Calculated properties

interstitial oxygen at an asymmetric grain boundary in bcc molybdenum (Σ23, 40.5°, (5 1̄4 3)∥(5̄ 1̄3 6)), rank 2 among 86 sites, lowest MLIP energy first, solute density 0.66 nm⁻²
functional: RPBE
remark: not checked against measurements
energy change on moving the solute from its most stable site in bulk Mo to this site (negative if bound): -2.45 eV